First-principles data

formula	symmetry	method	calculated bandgap [eV]
gold iridium fluoride AuIrF8	P21, monoclinic	DFT-PBE	0.00